| Formula | Case | Method | Remark | Result |
|---|---|---|---|---|
| a-Si3N4 surface at coverages of 4.3 nm⁻² for NH2 and 4.3 nm⁻² for NH | etch step (*N)2(*NH)SiF + HF(g) + NH3(g) → (*N)(*NH)SiF2 + *NH + NH3(g) (HF breaking the Si-N back bond (to *N), with NH3 as the proton's relay), Si center, neighbors before reaction F (1.61 Å), N (1.70 Å), N (1.78 Å) and N (1.82 Å), scission of the 1.78 Å bond, 1.16 nm² cell | r2SCAN+rVV10 | one patch of a glass that a learned potential made; one site of one small amorphous model; other bonds change too; the saddle covers only part of the step; the surface is metastable, as it has a lower form | zero-point correction to the activation barrier (from an intermediate) -0.04 eV; zero-point correction to the transition-state energy (relative to the separated reactants) 0.19 eV |
| hydroxylated α-cristobalite SiO2(101) (single silanols, 4.9 OH/nm²) | reaction Y-O-H* + Ti(OMe)4 → Y-O-Ti(OMe)3* + MeOH (next cycle's ligand exchange; following O-H* + YCp3 → O-Y(C5H5)2* + CpH and then O-Y(C5H5)2* + H2O → O-Y(C5H5)(OH)* + CpH and then O-Y(C5H5)(OH)* + H2O → O-Y(OH)2* + CpH; the grafted Y is bonded to three O and one OH of the surface), 1.63 nm² surface cell | r2SCAN+rVV10 | a surface group had already gained or lost an atom, unlike in the equation; the reference surface relaxed to a lower form; the starting fragment isn't quite the equation's | zero-point correction to the activation barrier (from the adsorbed state) -0.09 eV; zero-point correction to the transition-state energy (relative to the separated reactants) -0.01 eV; zero-point correction to the adsorption energy before reaction 0.07 eV; zero-point correction to the reaction energy (from the separated reactants to the separated products) 0.04 eV |
| H-terminated Ge(100)-(2×1) (one H per dimer atom) | etch step (*Ge)2(*GeH)Ge• + CH3Cl(g) → (*Ge)2(*GeH)GeCl + CH3(g) (the dangling bond taking Cl from CH3Cl), 1.28 nm² supercell | r2SCAN+rVV10 | - | zero-point correction to the activation barrier (from the adsorbed state) -0.09 eV; zero-point correction to the transition-state energy (relative to the separated reactants) -0.07 eV; zero-point correction to the adsorption energy before reaction 0.02 eV; zero-point correction to the reaction energy (from the separated reactants to the separated products) -0.18 eV |
| bare GaAs(110) | etch step (*AsH)(*F)GaF2 → the surface without it + GaF3(g) (GaF3 leaving; once the site has reacted with 3 HF), 1.35 nm² cell | r2SCAN+rVV10 | it's only for a move to another site; the saddle may be that of another motion | zero-point correction to the activation barrier -0.03 eV |
| AlN(0001) with F:Al(top) = 3:4 | etch step *AlF + HF(g) → *AlF-F + H (on 1 N) (HF splitting its H-F bond), at a site with one Al that starts bonded to F at 1.67, N at 1.91, N at 1.93 and N at 1.93 Å, 1.00 nm² cell | r2SCAN+rVV10 | the polar slab has an unscreened field; the saddle covers only a later part of the step | zero-point correction to the activation barrier (from the adsorbed state) -0.07 eV; zero-point correction to the transition-state energy (relative to the separated reactants) 0.00 eV |